First-principles data

o-HfO₂ (Pca2₁, no. 29), Hᵢ-V_O associate, q = -3, 3-coordinate O site, point group C1 by PBEsol at r2SCAN's lattice (remark: the structure may be metastable in r2SCAN) => average distance between the defect H atom and 2 neighboring Hf atoms 1.915 angstrom